Rh2Al3 (P-3m1), (10-10) surface, 10.8 Å film by GGA-PBEsol (remark: doubtful) -> density of states within about 0.2 eV of the Fermi energy 0.476 states/eV per atom
Ga8N7P (Cm), neutral Ga-site vacancy (site 5 of 6), 32-atom cell by DD-r²SCANH (remark: doubtful: the moment doesn't fit the electron count, so bands are partly filled on this k-mesh) -> computed largest E_g near the Fermi energy 1.181 eV, computed energy separation between the highest filled and lowest empty states 0.000 eV, net spin magnetic moment per cell 2 Bohr magnetons, largest local magnetic moment (spin contribution) 0.498 Bohr magnetons
IrSn (P-3m1), Na atom occupying a Sn lattice site, 1 in 18 by r²SCAN+SOC -> density of states within about 0.4 eV of the Fermi energy 0.457 states/eV per atom
Nb4CrFeB4 (P4/m) by LDA -> net magnetic moment μ 0.15 Bohr magnetons per atom
Cd3ZnS4 (P3m1), Ga substituting for Zn (site 1 of 2), 1 in 6 by r²SCAN -> substitutional energy 1.41 eV
Sc2GaAlN4 (I-4), neutral N interstitial, 32-atom cell, from the pure elements by LDA (remark: doubtful: it includes the strain energy of another functional's geometry) -> defect formation enthalpy ΔH_f 1.72 eV
V3GaO8 (Cm), Ti atom occupying a vanadium lattice site (site 1 of 3), 16.7% Ti by LDA -> net spin magnetic moment per cell 2.98 Bohr magnetons, largest local magnetic moment (spin contribution) 0.879 Bohr magnetons
Zr6N5O (C2/m), (010) facet, 14.5 Å film by r²SCAN -> vacuum work function 3.51 eV
Au2CuAg5 (I4/mmm) by EAM (force field) -> Voigt–Reuss–Hill shear modulus 38.62 GPa, polycrystalline Young's modulus (Hill) 105.3 GPa, highest phonon frequency at q = 0 for the cell used in the calculation 193.7 cm-1, AuCu3–AuAg3 mixing energy (Pm-3m endmembers as reference) 15.56 meV atom⁻¹, Poisson's ratio ν_H in the Hill approximation 0.363, longitudinal sound velocity v_l (polycrystalline) 3.757 km s⁻¹
Fe2Al (I4_1/amd), (110) facet, 3.8 Å film by GGA-PBEsol -> surface energy 2.47 J/m^2
RhPt5 (Cmmm), (100) facet, 3.9 Å film by r²SCAN (remark: doubtful) -> density of states within about 0.2 eV of the Fermi energy 1.517 states/eV per atom
Zr2CuP (Amm2), neutral Zr-site vacancy (next to 4 Cu and 3 P), 28-atom cell, from the pure elements by LDA (remark: doubtful: it includes the strain energy of another functional's geometry) -> defect formation enthalpy ΔH_f 4.07 eV
Ba2Pt6BGe (R-3m), S atom occupying a B lattice site, 1 in 4 by MACE-MPA-0 (machine-learned potential) (remark: doubtful) -> substitutional energy 0.39 eV
Ti2Mo2S5Te3 (P3m1), neutral S vacancy (site 3 of 5), 36-atom cell, from the pure elements by r²SCAN+rVV10 -> defect formation enthalpy ΔH_f 1.29 eV
GaBP2 (P3m1), (11-20) facet, 5.2 Å film by HSE -> EA 5.00 eV
CdInAlSe4 (I-4), Cl atom occupying a Se lattice site, 1 in 20 by HSE -> computed largest E_g near the Fermi energy 1.638 eV, computed energy separation between the highest filled and lowest empty states 0.200 eV, largest local magnetic moment (spin contribution) 0.294 Bohr magnetons